DFT results

When ScSi [Cmcm, No. 63] (stoichiometric composition) is calculated with RPBE + transition-state theory with r2SCAN vibrations (remark: the same calculation in r2SCAN missed its lab check on diffusion in compounds; a lower path may exist), the E_a of the net-transport (non-tracer) diffusivity of Sc along b at 300 °C is 4.58 eV, the log10 D_Sc (cm²/s) at 100 °C, ∥ b, net transport, not tracer is -61.2, the log10 D_Sc (cm²/s) at 300 °C, ∥ b, net transport, not tracer is -39.6 and the log10 D_Sc (cm²/s) at 400 °C, ∥ b, net transport, not tracer is -33.6.
We ran PBEsol + transition-state theory with r2SCAN vibrations on AlSc [Pm-3m, No. 221] (stoichiometric composition) (remark: the same calculation in r2SCAN missed its lab check on diffusion in compounds; a lower path may exist) and found that its Arrhenius activation energy of the Sc net-transport diffusion coefficient (not the tracer one) at 300 °C is 2.37 eV, its log₁₀(D / cm² s⁻¹) for net Sc transport at 100 °C (non-tracer) is -33.6, its log₁₀(D / cm² s⁻¹) for net Sc transport at 300 °C (non-tracer) is -22.3 and its log₁₀(D / cm² s⁻¹) for net Sc transport at 400 °C (non-tracer) is -19.2.